- AuGa3As2Se2 in P-4m2: r2SCAN meta-GGA volumetric mass density 6.242 g/cm³, mean nearest-neighbour distance 2.471 Å, unit-cell parameter a 4.009 Å, c lattice constant 11.81 Å, ⟨d⟩ from the Au site to its 4 NNs 2.601 Å
- Re3Si in No. 225: r2SCAN meta-GGA volumetric mass density 17.36 g/cm³, mean nearest-neighbour distance 2.632 Å, unit-cell parameter a 6.077 Å, ⟨d⟩ from the Re site to its 8 NNs 2.632 Å
- Zn3Y5 in No. 193: DFT (PBEsol) volumetric mass density 5.405 g/cm³, mean nearest-neighbour distance 3.021 Å, unit-cell parameter a 8.594 Å, c lattice constant 6.154 Å, first-shell ⟨d⟩ at the Y site 3.041 Å
- Sn2CdBaO6 in No. 155: HSE06 hybrid DFT volumetric mass density 7.317 g/cm³, mean nearest-neighbour distance 2.135 Å, unit-cell parameter a 5.691 Å, c lattice constant 14.16 Å, ⟨d⟩ from the Cd site to its 3 NNs 2.287 Å
- MoNiCu2O6 in No. 146: DFT (PBEsol) volumetric mass density 6.174 g/cm³, mean nearest-neighbour distance 1.881 Å, unit-cell parameter a 5.043 Å, c lattice constant 13.84 Å, ⟨d⟩ from the Cu site to its 6 NNs 2.176 Å
- PtSrF6 in No. 225, +1.5% biaxial strain in the (001) plane: HSE06 hybrid DFT volumetric mass density 3.925 g/cm³, mean nearest-neighbour distance 1.995 Å, shortest Sr–neighbor distance in the first coordination shell 2.394 Å, longest Sr bond length in the first coordination shell 2.462 Å, strain component in the direction normal to (001) -0.254 %
- Ni2TiSc in No. 123: DFT (PBEsol) volumetric mass density 6.116 g/cm³, mean nearest-neighbour distance 2.589 Å, unit-cell parameter a 3.021 Å, c lattice constant 6.254 Å, ⟨d⟩ from the Ni site to its 13 NNs 2.769 Å
- Fe4TaV in No. 216: r2SCAN meta-GGA volumetric mass density 9.713 g/cm³, mean nearest-neighbour distance 2.528 Å, unit-cell parameter a 6.777 Å, ⟨d⟩ from the Ta site to its 16 NNs 2.842 Å
- VTiMo2Se8 in No. 25: r2SCAN+D3(BJ) volumetric mass density 6.175 g/cm³, mean nearest-neighbour distance 2.512 Å, unit-cell parameter a 3.330 Å, lattice parameter b 12.76 Å, c lattice constant 5.840 Å, ⟨d⟩ from the Ti site to its 6 NNs 2.547 Å
- SnCa2Sr4GeS8 in No. 12: r2SCAN meta-GGA volumetric mass density 3.599 g/cm³, mean nearest-neighbour distance 2.901 Å, unit-cell parameter a 14.35 Å, lattice parameter b 8.310 Å, c lattice constant 8.304 Å, conventional unit-cell parameter β 125.0 °
- CuAgWNb in No. 25: r2SCAN meta-GGA volumetric mass density 11.90 g/cm³, mean nearest-neighbour distance 2.701 Å, unit-cell parameter a 2.718 Å, lattice parameter b 4.560 Å, c lattice constant 5.044 Å, ⟨d⟩ from the Ag site to its 12 NNs 2.815 Å
- Cd2Co2Ir2ZrHf in No. 115: DFT (PBEsol) volumetric mass density 13.23 g/cm³, mean nearest-neighbour distance 2.725 Å, unit-cell parameter a 4.454 Å, c lattice constant 6.304 Å, ⟨d⟩ from the Cd site to its 8 NNs 2.728 Å
- ZnAu2GeS2Se2 in No. 42: r2SCAN meta-GGA volumetric mass density 6.869 g/cm³, mean nearest-neighbour distance 2.363 Å, unit-cell parameter a 7.669 Å, lattice parameter b 8.024 Å, ⟨d⟩ from the Au site to its 4 NNs 2.541 Å
- HgMg7S6Se2 in P3m1: r2SCAN meta-GGA volumetric mass density 3.133 g/cm³, mean nearest-neighbour distance 2.468 Å, unit-cell parameter a 4.073 Å, c lattice constant 26.60 Å, ⟨d⟩ from the Mg site to its 4 NNs 2.487 Å
- americium phosphide in No. 166: DFT (PBEsol) (remark: not the ground state) volumetric mass density 10.25 g/cm³, mean nearest-neighbour distance 2.811 Å, unit-cell parameter a 3.984 Å, ⟨d⟩ from the P site to its 6 NNs 2.811 Å
- HgAsSb in No. 156: DFT (PBEsol) volumetric mass density 8.899 g/cm³, mean nearest-neighbour distance 2.820 Å, unit-cell parameter a 3.969 Å, c lattice constant 5.434 Å, ⟨d⟩ from the Sb site to its 3 NNs 2.762 Å
- ordered GaP0.5As0.5 in No. 164: r2SCAN meta-GGA volumetric mass density 5.643 g/cm³, mean nearest-neighbour distance 2.561 Å, unit-cell parameter a 3.663 Å, c lattice constant 24.86 Å, first-shell ⟨d⟩ at the Ga site 2.692 Å
- ZnRu4Mo3 in No. 166: r2SCAN meta-GGA volumetric mass density 10.95 g/cm³, mean nearest-neighbour distance 2.596 Å, unit-cell parameter a 4.303 Å, c lattice constant 21.50 Å, first-shell ⟨d⟩ at the Mo site 2.800 Å
- Ga2B5As2Sb5 in No. 160: r2SCAN meta-GGA volumetric mass density 5.765 g/cm³, mean nearest-neighbour distance 2.275 Å, unit-cell parameter a 3.779 Å, c lattice constant 66.53 Å, ⟨d⟩ from the B site to its 4 NNs 2.277 Å
- C4H5N3Te in P-1: r2SCAN+D3(BJ) volumetric mass density 2.489 g/cm³, mean nearest-neighbour distance 1.204 Å, unit-cell parameter a 6.472 Å, lattice parameter b 6.779 Å, c lattice constant 7.415 Å, ⟨d⟩ from the Te site to its 2 NNs 2.135 Å
- VB2 in R-3m: r2SCAN meta-GGA volumetric mass density 4.841 g/cm³, mean nearest-neighbour distance 1.873 Å, unit-cell parameter a 2.934 Å, c lattice constant 20.03 Å, ⟨d⟩ from the V site to its 10 NNs 2.259 Å; vs lab value: VB2 (hexagonal, P6/mmm): density 5.1 g/cm³ (theoretical density)
- KAsN2 in No. 227: r2SCAN meta-GGA volumetric mass density 3.680 g/cm³, mean nearest-neighbour distance 2.129 Å, unit-cell parameter a 8.004 Å, ⟨d⟩ from the As site to its 4 NNs 1.733 Å
- C13H6Te12 in No. 2: rVV10 volumetric mass density 4.365 g/cm³, mean nearest-neighbour distance 1.581 Å, unit-cell parameter a 7.053 Å, lattice parameter b 10.28 Å, c lattice constant 18.98 Å, ⟨d⟩ from the Te site to its 2 NNs 2.151 Å
- BiCoTa3 in No. 11: r2SCAN meta-GGA volumetric mass density 14.56 g/cm³, mean nearest-neighbour distance 2.531 Å, unit-cell parameter a 7.395 Å, lattice parameter b 3.704 Å, c lattice constant 7.442 Å, conventional unit-cell parameter β 114.9 °
- Cd2GaFe3 in No. 123: DFT (PBEsol) volumetric mass density 8.991 g/cm³, mean nearest-neighbour distance 2.634 Å, unit-cell parameter a 2.729 Å, ⟨d⟩ from the Cd site to its 8 NNs 2.766 Å
- ZrRu2Si3 in I4/mmm: r2SCAN meta-GGA volumetric mass density 6.481 g/cm³, mean nearest-neighbour distance 2.445 Å, unit-cell parameter a 4.070 Å, c lattice constant 23.36 Å, first-shell ⟨d⟩ at the Ru site 2.343 Å
- TaCu2LiSeS3 in No. 46: HSE06 hybrid DFT volumetric mass density 4.228 g/cm³, mean nearest-neighbour distance 2.349 Å, unit-cell parameter a 8.002 Å, lattice parameter b 7.852 Å, c lattice constant 12.25 Å
- Ir2MoCd in No. 123: r2SCAN meta-GGA volumetric mass density 15.73 g/cm³, mean nearest-neighbour distance 2.723 Å, unit-cell parameter a 2.842 Å, c lattice constant 7.746 Å, ⟨d⟩ from the Cd site to its 12 NNs 2.882 Å
- CuCr2SnO6 in R3: r2SCAN meta-GGA volumetric mass density 6.078 g/cm³, mean nearest-neighbour distance 1.982 Å, unit-cell parameter a 5.129 Å, c lattice constant 13.75 Å, ⟨d⟩ from the Cu site to its 6 NNs 2.123 Å
- Pt4Zr2HfGe4 in No. 71: r2SCAN meta-GGA volumetric mass density 12.61 g/cm³, mean nearest-neighbour distance 2.578 Å, unit-cell parameter a 4.092 Å, lattice parameter b 6.894 Å, c lattice constant 13.37 Å, ⟨d⟩ from the Pt site to its 10 NNs 2.776 Å
- Cs4Se2TeS3 in No. 9, P1 order with 62% unlike pairs: HSE06 hybrid DFT volumetric mass density 3.855 g/cm³, mean nearest-neighbour distance 2.797 Å, unit-cell parameter a 20.43 Å, lattice parameter b 8.076 Å, c lattice constant 11.43 Å, conventional unit-cell parameter β 123.4 °
- Cu3VSe4 in P-43m, started as Cmm2: r2SCAN meta-GGA volumetric mass density 5.313 g/cm³, mean nearest-neighbour distance 2.366 Å, unit-cell parameter a 5.585 Å, minimum Cu–neighbor distance d_min 2.396 Å; vs lab value: a = 5.569 Å (sulvanite type)